Calculated properties

When the (100) face of Ba2Sb [I4/mmm] (7.9 Å thick film) is calculated with DFT-PBE, the surface formation energy is 0.40 J m-2.
We ran DFT-PBE on Na substituting for K (Na_K) (8-fold site) in K3TaO8 [I-42m] (substituted fraction x = 1/6) and found that its substitutional energy is 0.68 eV.
We ran DFT-PBE on the (110) face of ScInN2 [P4/mmm] (11.4 Å thick film) and found that its electron affinity is 3.51 eV.
When a nanosheet of In6TeSSe4 [Cm] (2 layers thick) is calculated with r²SCAN+D4 (remark: doubtful), the electron affinity is 4.24 eV.
We ran rVV10 on neutral interstitial Sb (Sb_i) in MnSb2Se4 [P-1] (28-atom simulation cell) (remark: not the ground state) and found that its total spin moment per cell is 19 μ_B and its largest atomic spin magnetic moment is 4.130 μ_B.
When Al3InSb4 [P-43m] is calculated with PET-OMAD-S (machine-learned potential), the alloy formation enthalpy from the F-43m parent compounds AlSb and InSb is 6.808 meV per atom.
We ran DFT-PBEsol on the (100) face of GaAl5 [C2/m] (6.0 Å thick film) and found that its mean NN distance is 2.799 Å, its extent of the slab's atomic coordinates along the surface normal is 4.205 Å and its shortest interatomic distance is 2.795 Å.
We ran rigid-ion Morse (force field) on the (001) face of GeSiO4 [P-421m] (5.6 Å thick film) and found that its surface formation energy is 1.22 J m-2.